Simulation summary

[r2SCAN] MgZrN2 (magnesium zirconium nitride) [P3m1, #156]: c33 = 353.1 GPa, c44 = 36.89 GPa, VRH Poisson's ratio = 0.316, isotropic aggregate V_P = 7.663 km s⁻¹, aggregate shear-wave velocity V_S = 3.977 km s⁻¹, Debye temperature derived from elastic moduli = 567.9 K
[r2SCAN] ZrCoNiZn [F222]: a = 5.761 Å, cell length b = 5.763 Å, unit-cell parameter c = 6.560 Å, density = 8.362 g/cm³, average nearest-neighbor distance ⟨d_NN⟩ = 2.615 Å, shortest center-to-vertex distance in the Co coordination polyhedron = 2.615 Å